| compound | case | functional | remark | Marcus hole-capture barrier, q = 0 [eV] |
|---|---|---|---|---|
| Ge | complex of N at a substitutional site and Si at a substitutional site, N↑ − N↓ equivalent to 0 μB at q = +1 and 1 μB at q = 0 | DFT (r2SCAN) | one charge would lose its carrier to a band; the carrier changes its orbital on the way; from an extrapolated curve; such barriers missed their lab check, and real ones can be far lower | 0.11 |